Task: estimate the DFT-PBEsol result for tetragonal Ni2CoAl4 [No. 123].
Answer: transverse acoustic velocity vT in polycrystalline form 3.726 km s⁻¹ and Debye characteristic temperature from elastic data 527.5 K